Calculated properties

Crystal	Space group	Case	Theory	Remark	Result
monoclinic Cd3STe2	Cm	-1.2% biaxial strain in the (001) plane	DFT (PBE)	doubtful: the gap is so narrow that the bands may be inverted	hole mass (harmonic mean over directions) 0.127 m_e
monoclinic Al2GaInO6	Cm	-0.5% biaxial strain in the (001) plane	DFT (LDA)	-	hole mass (harmonic mean over directions) 1.081 m_e; energy relative to the unstrained cell 0.344 meV/atom; mean in-plane stress, positive in tension -0.817 GPa
orthorhombic ordered Ge1.5Si1.5N4	Imm2	-1.5% biaxial strain in the (001) plane	PBE+D3	doubtful	hole mass (harmonic mean over directions) 0.938 m_e
monoclinic GeSi5	P2/m	at 1 GPa	DFT (LDA)	-	hole mass (harmonic mean over directions) 0.202 m_e
orthorhombic Bi4BrCl3O4	Amm2	-3% biaxial strain in the (001) plane	PBE+D3(BJ)	doubtful	hole mass (harmonic mean over directions) 0.954 m_e
tetragonal O2Zr	-	-1.2% biaxial strain in the (110) plane	DFT (PBE)	doubtful	hole mass (harmonic mean over directions) 1.488 m_e
rhombohedral B4GaN5	R3m	-1% biaxial strain in the (10-10) plane	r²SCAN+rVV10	-	hole mass (harmonic mean over directions) 0.897 m_e
monoclinic GeHfIn2O7	Cm	-	DFT (PBEsol)	doubtful	hole mass (harmonic mean over directions) 3.734 m_e